Calculated properties

crystal & space group & case & theory & remark & result \\
\hline
cubic Ni & No. 225 & [011]-oriented step edge on the (100) face, unreconstructed, one layer high, from the vicinal (11 -1 1) surface with terraces 13.5 Å wide & PBEsol & such dipoles came out smaller than the few measured ones & step dipole per period along the edge (positive values lower the work function) 0.076 D \\
quartz (SiO$_{2}$) & No. 154 & zirconium–vacancy complex ($\mathrm{Zr_{Si}}$–$\mathrm{V_{Si}}$), net spin 1 μB at charge -1 and 0 μB at charge -2 & r²SCAN & the same atoms are lower as another defect; it has rearranged away from the named sites; such values missed their lab check & emission bandwidth at 0 K for electron capture by a center of charge -1 0.68 eV; free-to-bound emission linewidth at 0 K (hole capture in charge state -2) 0.57 eV \\
Mg on the Ni site at the coincidence interface between NiAl(110) and O-terminated α-quartz SiO$_{2}$(0001) & - & substituting for Ni 0.8 Å from the interface plane, one solute atom per 1.74 nm², matched at 15:8 surface cells, rotated by 30°, SiO2 strained by 2.9% and 0.8% & r²SCAN & not checked against measurements; an idealized interface, with no sites tried inside the SiO2; the partner has distorted & energy of the segregated solute minus that of the solute on a substitutional site in bulk NiAl -2.52 eV \\
twin boundary in TaN (WC-type, twin plane (32$\bar{5}$2)) & - & - & LAK + Landauer transport & the same calculation in r2SCAN missed its lab check on pure metals' clean boundaries; sensitive to the cell, as the crystal has few channels & specific resistance (resistance × area) 39.3 fΩ m²; average probability of electron reflection 52.1 %; G/A (Landauer) 0.01326 ×10¹⁵ S/m² \\
rhombohedral perovskite LaAlO$_{3}$ & - & interstitial cobalt diffusion, path: the lowest for long-range travel, charge 0 & r²SCAN & not checked against measurements & migration energy barrier 1.46 eV \\
wurtzite AlN & P63mc & Ca on Al's site next to Ti on Al's site, in its lowest form at each charge & DD-r2SCAN & not checked against measurements & Ω$_{rel}$ at q = 0 14.7 Å^3; slope of the defect formation energy versus biaxial strain in the (001) plane (tensile positive) for charge state 0 -388 meV/%; minimum ∂E$_{form}$/∂ε over orientations, uniaxial tension along [100] with lateral relaxation, charge state 0 -140 meV/%; highest slope of formation energy vs. tensile strain among defect orientations, uniaxial stress along [100], charge 0 -134 meV/% \\
SiO$_{2}$-covered 4H-SiC(11$\bar{2}$0) & - & C vacancy (charge 0; 2.2 Å into the 4H-SiC from the interface; nearest its centre are O at 0.4 Å, Si at 1.9 Å and Si at 1.9 Å) in a stack & PBEsol on HSE06 geometries & atoms' shifts narrowly missed their lab check; one small model of the interface; atoms move off their sites & initial-state C 1s XPS shift produced by the defect at a single atomic site 3.2 Å from its center 0.09 eV \\
the reaction TiCl4* + SiH3* → TiCl3* + SiH3Cl* on Si/Ti-terminated C54-TiSi2(131) (axes a < b < c) & - & - & rev-vdW-DF2 & the saddle has no imaginary mode on a rigid slab; the barrier may be too low, as DFT didn't follow the whole path & d(Ti–Cl) at the transition state for the bond being cleaved 3.33 Å; Cl-Si bond length in the transition state (forming bond) 2.34 Å; net adsorbate charge at the transition state from Bader analysis -1.03 e; zero-point energy contribution to the forward activation barrier -0.01 eV \\
cubic Mo & No. 229 & pair of hydrogen interstitials, 108-site supercell, 2.75 Å apart, sharing 1 host neighbour, each H beside 4 Mo & r²SCAN & not checked against measurements & binding energy (positive for attraction) 0.003 eV \\
otherwise H-terminated Ge(001)-(2×1) & - & reaction Si3H8(g) → Si2H5* + SiH3* (dissociative adsorption; Si2H5 goes to the Ge atom and SiH3 to the Sn atom) at the two atoms of one dimer (bare Ge and bare Sn), 2.56 nm² cell & rev-vdW-DF2//r2SCAN+rVV10 & r2SCAN+rVV10 missed its lab check on barriers; one fragment hasn't reached its own site & E$_{a}$ from the adsorbed state 0.41 eV; E$_{TS}$ − E(separated reactants) -0.13 eV; energetic span δE, max(E$_{j}$ − E$_{i}$) with state j after state i 0.41 eV \\
amorphous InZnO_x (In/Zn = 5/1) & - & O atom (neighbours In at 2.05 Å (which has 4 O), In at 2.15 Å (5 O), In at 2.25 Å (5 O), In at 2.38 Å (6 O); 2.63 Å from the defect) at an O vacancy (charge +2; the missing O was bonded to 2 In and 2 Zn; nearest metals Zn at 2.3 Å, In at 2.4 Å, In at 2.4 Å, Zn at 2.7 Å and In at 3.8 Å), 1 eV broadening, energy scale calibrated to ZnO's measured peak & LAK with a full core hole on r2SCAN geometries & such values missed their lab check; a learned potential made the glass & O K-edge absorption onset at a cross section of 0.25 Mb 530.96 eV; centre of gravity of the oxygen K-edge X-ray absorption spectrum over 528–548 eV 538.19 eV; O K-edge XAS peak position (1st of 3 peaks) 532.9 eV; position of the 2nd of 3 oxygen K-edge absorption peaks 538.2 eV; E$_{peak}$ (O K-edge absorption, peak 3 of 3) 540.8 eV \\
tetragonal WNi$_{4}$ & No. 87 & (101) top surface, current along [11-1], single crystal with fully diffuse surfaces & r2SCAN + a Boltzmann size-effect model & not checked against measurements; its bulk resistivity comes from a calculation that missed its lab check & thin-film resistivity at 295 K and 5 nm thickness 46.1 micro-ohm cm; thin-film resistivity at 295 K and 10 nm thickness 38.1 micro-ohm cm; thin-film resistivity at 295 K and 20 nm thickness 34.0 micro-ohm cm \\
Ho-doped tetragonal (P42/nmc) ZrO$_{2}$ with Ho on 6.25% of cation sites and compensating vacancies on 1.56% of O sites & - & stress-free, one quasi-random Zr30Ho2O63 cell & r2SCAN+rVV10 & not checked against measurements & minimum pseudocubic lattice parameter 5.097 Å; intermediate axis length of the pseudocubic unit cell 5.103 Å; longest pseudocubic lattice constant 5.182 Å \\
cubic AlAs & No. 216 & interstitial Zn at the core of the 90° Shockley partial dislocation with As core atoms, Burgers vector 1/6⟨112⟩, line along ⟨110⟩, glide plane (111), core structure: glide set, with the double-period reconstruction, one defect per 16.1 Å of line & r²SCAN & - & nearest-neighbor distance of Zn at the dislocation core, charge state -2 2.37 Å; Löwdin atomic charge of Zn at the dislocation core (defect charge state -2) 1.27 e; distance of the lowest-energy site from the dislocation core centre, charge state -2 5.4 Å; excess Voronoi cell volume in the defect-free core at its preferred segregation site (charge state -2) 1.8 % \\
hexagonal Re & No. 194 & brittle cleavage parallel to the (10$\bar{1}$1) crystallographic plane, cut between atomic planes 1.75 Å apart & RPBE on rescaled r2SCAN geometries & not checked against measurements; in r2SCAN the structure is unstable, or nearly so, even before it's strained & work of cleavage into two relaxed (1×1) surfaces 6.33 J/m^2; sum of the unrelaxed surface energies of the two cleavage faces (γ$_{1}$ + γ$_{2}$) 6.50 J/m^2; maximum traction under rigid separation (estimated at the r2SCAN peak-traction opening) 44.3 GPa \\
amorphous InGaO_x (In/Ga = 3/1) & - & O atom (bonded to 3 In; 3.38 Å from the defect) at an O vacancy holding two H (charge +2; as one H on metal and a hydroxyl; the missing O was bonded to 2 In and 2 Ga; nearest metals Ga at 1.8 Å, In at 2.4 Å, Ga at 2.4 Å, In at 2.4 Å and Ga at 3.4 Å) & HSE06 on r2SCAN geometries & such values missed their lab check; a learned potential made the glass & ¹⁷O QCC (C_Q) 5.06 MHz \\
MgZnSe2 & P-4m2 & interstitial Pd, an ordered alloy & r2SCAN+rVV10 with HSE06 band edges & a lower state may be missing; a further charge may be stable & most positive stable charge 2 e; lowest stable defect charge state 0.00 e \\
α-GaN & - & manganese–scandium complex ($\mathrm{Mn_{Ga}}$–$\mathrm{Sc_{Ga}}$), charge +2, spin 1, about Cs symmetry, nucleus: Ga with 4 N at 1.92 to 2.06 Å, 3.27 Å from the atom with the most spin, mean of 2 alike & HSE06 & - & ⁶⁹Ga quadrupole coupling constant 31.9 MHz; electric field gradient asymmetry parameter 0.17; ∫(ρ↑ − ρ↓) dV over the atom's Voronoi cell 0.007 electrons; site-projected net spin of s character (PAW sphere) 0.003 electrons; N$_{p}$↑ − N$_{p}$↓ in the atom's PAW sphere 0.005 electrons \\
wurtzite ZnO & No. 186 & zinc-site technetium, charge +2, spin 1/2, about Cs symmetry, nucleus: Zn with 4 O at 1.97 to 2.02 Å, 3.42 Å from the atom with the most spin & PBEsol on HSE06 geometries & the ground state is unsure; the isotropic part lacks core polarization & isotropic hyperfine coupling constant of ⁶⁷Zn 10.8 MHz; b(⁶⁷Zn) (hyperfine convention A∥ = a + 2b) 0.69 MHz \\
rutile TiO$_{2}$ & No. 136 & titanium-site rhenium, charge +3, atom: Ti with 6 O at 1.88 to 2.10 Å, 3.7 Å from the defect & r²SCAN & - & ground-state partial charge on titanium from Bader analysis 2.34 e; Bader charge difference Δq of Ti (defective minus pristine crystal) 0.00 e \\
hafnon (HfSiO$_{4}$) & - & phosphorus–vacancy complex ($\mathrm{P_{Si}}$–$\mathrm{V_{Si}}$), charge 0, spin 1/2, about C1 symmetry, nucleus: O with 1 Si at 1.63 Å and 2 Hf at 2.13 to 2.23 Å, 2.66 Å from the atom with the most spin & HSE06 & - & a$_{iso}$(¹⁷O) -6.76 MHz; ¹⁷O anisotropic HFCC A$_{aniso}$ (A∥ = A$_{iso}$ + 2A_aniso) -3.23 MHz; ∫(ρ↑ − ρ↓) dV over the atom's Voronoi cell 0.016 electrons; site-projected net spin of s character (PAW sphere) 0.001 electrons; N$_{p}$↑ − N$_{p}$↓ in the atom's PAW sphere 0.014 electrons \\
interstitial F in a non-crystalline In-Ga-Zn mixed oxide (In:Ga:Zn = 3:2:1 by moles of metal) & - & at a site where it rests at charge -1 as a fluoride ion, with F bonded to In at 2.16 Å, In at 2.26 Å, Fermi level at the conduction band minimum, against ½F2 & HSE06 (relaxed in HSE06) & a learned potential made the glass; not checked against measurements; one site in one model & formation energy in charge state -1 -3.19 eV \\
amorphous In-Ga-Zn-O (In:Ga:Zn = 5:1:3) & - & In atom (bonded to 5 O; 3.99 Å from the defect) at interstitial H (charge -1; as H on metal; nearest metals In at 2.0 Å, In at 2.0 Å, Zn at 2.6 Å, Zn at 3.0 Å and Ga at 3.2 Å) & HSE06 on r2SCAN geometries & such values missed their lab check, which had only other elements; a learned potential made the glass; usually not the lowest form at this charge; the sign means little, as η is near 1 & nuclear quadrupole interaction constant C_Q(¹¹⁵In) -115 MHz \\
splitting of the BF$_{2}$-OSi(OH)$_{3}$ cluster (borosilicate glass model) at its B-O linkage by F⁻ in aqueous medium & - & 3 further explicit waters, etchant at 1 mol/L, associative path & B3LYP-D4/C-PCM & this method missed its lab check; the vibrations don't confirm a saddle & G(top) − G(bottom) at 25 °C for the two points that set the ωB97M-V barrier 90.6 kJ mol⁻¹ \\
C & Fd-3m & Pd on C's site, net spin 2 μB at charge 0 and 3 μB at charge -1 & HISS & the spin is unsure; such values missed their lab check & emission bandwidth at 0 K for electron capture by a center of charge 0 0.21 eV; free-to-bound emission linewidth at 0 K (hole capture in charge state -1) 0.23 eV \\
alpha-Al2O3 & R-3c & Ga on Al's site next to La on Al's site, charge -1, spin 1/2, about C1 symmetry, nucleus: O with 3 Al at 1.82 to 1.94 Å, 1 Ga at 2.13 Å and 1 La at 2.80 Å, 2.13 Å from the atom with the most spin & DD-PBE0 on HSE06 geometries & this charge is never the stable one & a$_{iso}$(¹⁷O) -185 MHz; ¹⁷O anisotropic HFCC A$_{aniso}$ (A∥ = A$_{iso}$ + 2A_aniso) -17.7 MHz; electric quadrupole interaction constant eQV_zz/h of O-17 2.46 MHz; ∫(ρ↑ − ρ↓) dV over the atom's Voronoi cell 0.123 electrons \\
aminated monoclinic HfO2(001), with 3.8 bridging NH2 and 3.8 bridging OH per nm² & - & reaction N-H* + SiH3(NiPr2) → N-SiH3* + HNiPr2 (first ligand exchange), 1.06 nm² cell & r2SCAN+rVV10 & - & top of the slab's occupied states referenced to vacuum before the step -6.02 eV; E$_{LUMO}$ − E$_{vac}$ of the slab before reaction -1.79 eV; change in the slab's outward dipole per supercell on going from the initial surface to the saddle point 0.03 e Å \\
first intermediate (IM1) of the aqueous TaO(OH)$_{2}$-OTaO(OH)$_{2}$ + H$_{3}$PO$_{4}$ reaction (Ta–O cleavage, Ta$_{2}$O$_{5}$ cluster model) & - & no further explicit waters, etchant at 1 mol/L, a path on which the metal first binds the new group; at this point: with the bond whole and a new group other than water on the metal & ωB97M-V/SMD//B3LYP-D4 & - & Wiberg bond index (WBI) for the Ta-O bond to the departing group 0.80; IAO net charge q(Ta) of the central atom 1.97 e; charge of the departing O atom in the intrinsic atomic orbital basis -0.81 e \\
rhombohedral ZnInGaO$_{4}$ & No. 160 & hydrogen interstitial defect, ordered model, charge +1, no free-carrier scattering, 1e20 defects/cm³ & PBEsol (partly with r2SCAN force constants) + T-matrix and Boltzmann transport & the same calculation in r2SCAN missed its lab check on dopants that give free carriers; the defect's scattering is probably a little low; the real, disordered material conducts heat much less well; rough, as an atom is too loosely held to be harmonic & lattice thermal conductivity along the c axis at 300 K 12.4 W/m·K \\
amorphous In-Ga-Zn-O (In:Ga:Zn = 1:2:1) & - & O atom (bonded to 2 Ga; 3.51 Å from the defect) at an O vacancy holding two H (charge 0; as two H on metals; the missing O was bonded to 2 In, 1 Ga and 1 Zn; nearest metals Zn at 2.1 Å, In at 2.2 Å, Ga at 2.3 Å, In at 2.4 Å and In at 3.3 Å) & r²SCAN & such values missed their lab check; a learned potential made the glass & ¹⁷O QCC (C_Q) -4.81 MHz; quadrupolar asymmetry parameter η$_{Q}$ 0.85 \\
rhombohedral YOF & R-3m & Ca on Y's site, in the growth that favours it most, with chemical potentials relative to the elements of -5.71 eV for Ca and -8.04 eV for Y & r2SCAN with HSE06 band edges & not checked against measurements & formation energy at the VBM for charge state +2 0.01 eV; formation energy at the VBM for charge state +1 0.82 eV; formation energy at the VBM for charge state -1 3.11 eV; formation energy with the Fermi level at midgap -0.21 eV \\
GaSb-I & - & gallium–antimony divacancy ($\mathrm{V_{Ga}}$–$\mathrm{V_{Sb}}$), charge -2, atom: Sb with 3 Ga at 2.64 Å, 2.3 Å from the defect & HSE06 ΔSCF on r2SCAN geometries & such values missed their lab check, which had only other elements; one k-point can split like atoms by about 0.3 eV & Sb 3d core-level shift (CLS) referenced to the ideal bulk crystal -0.98 eV \\